## CdI2, sheet, -2% biaxial strain in its plane
DFT (LDA) results
electron affinity χ: 3.9 eV

## CaH2O2, sheet, +3% biaxial strain in its plane
DFT-PBE results
electron affinity χ: 1.3 eV

## platinum ditelluride, freestanding sheet, uniaxial strain εxx = +2.25%, x ∥ shortest lattice vector
DFT-PBE results
electron affinity χ: 4.1 eV

## MoSSe, freestanding sheet
vdW-DF-C09 results
remark: doubtful
electron affinity χ: 4.0 eV

## Hf2S10Ti2Zr, freestanding sheet
DFT-PBEsol results
electron affinity χ: 5.6 eV

## Sn3S2Te3Se, sheet
rSCAN results
remark: doubtful
electron affinity χ: 5.4 eV

## AsCrS4, freestanding sheet
DFT-r2SCAN results
remark: not the ground state
electron affinity χ: 5.5 eV

## HfSeTe, freestanding sheet, both in-plane lattice constants changed by +2.4%
DFT-r2SCAN results
electron affinity χ: 4.9 eV